When a Si-site vacancy (V_Si) in tetragonal W5Si3 (pentatungsten trisilicide) in I4/mcm, tetragonal (on the 8-fold Wyckoff site (m.2m)) is calculated with RPBE + dilute-defect thermodynamics with r²SCAN vibrations (remark: the same calculation in r2SCAN missed its lab check on diffusion in compounds), the log10 of the equilibrium concentration per lattice site at 400 °C (stoichiometric crystal) is -11.3, the log10 of the equilibrium concentration per lattice site at 400 °C (0.2 at.% excess Si) is -13.4 and the log10 of the equilibrium concentration per lattice site at 400 °C (0.2 at.% excess W) is -10.5.
When Si_Ni–Ni_i defect pair in orthorhombic Ni2Si (dinickel silicide) in Pnma, orthorhombic (most stable of the geometries considered) is calculated with PBEsol + dilute-defect thermodynamics with r²SCAN vibrations (remark: not checked against measurements), the log10 of the equilibrium concentration per lattice site at 400 °C (stoichiometric crystal) is -28.2, the log10 of the equilibrium concentration per lattice site at 400 °C (0.2 at.% excess Ni) is -31.4 and the log10 of the equilibrium concentration per lattice site at 400 °C (0.2 at.% excess Si) is -19.5.